Simulation summary

## orthorhombic Y₃Pt₄In₄ in Immm, orthorhombic
r2SCAN results
dNN(Pt–In): 2.72 angstrom
dNN(Y–Pt): 3.03 angstrom